Calculated properties

Crystal  Space group  Theory  ⟨d⟩ from the Cr site to its 6 NNs [Å]
Cr3WTi2C6  #12  r2SCAN  2.108